Computed values

Q: What does r²SCAN give for Na5VO5 in Pbcm, orthorhombic?
A: The centre of the most intense infrared absorption band is 800 cm-1, the absolute infrared intensity of the most intense band is 841 km/mol, the summed IR intensity ΣI_IR is 4134 km/mol and the max. polar LO freq. is 898 cm-1.

Task: estimate the r²SCAN result for Mg2SnSiN4 in I-42m.
Answer: average linear TEC at T = 200 K 2.4 10⁻⁶/K, average linear TEC at T = 300 K 4.1 10⁻⁶/K, average linear TEC at T = 400 K 5.0 10⁻⁶/K, average linear TEC at T = 500 K 5.6 10⁻⁶/K, average linear TEC at T = 700 K 6.2 10⁻⁶/K and average linear TEC at T = 1000 K 6.5 10⁻⁶/K